Computed values

| formula | symmetry | case | theory | density of states within about 0.2 eV of the Fermi energy [states/eV per atom] |
|---|---|---|---|---|
| CN2Zr6 | P-31m | (10-10) surface, 4.9 Å thick layer | PBEsol | 0.900 |
| Ag4Al2La | I4/mmm | - | r²SCAN+SOC | 0.387 |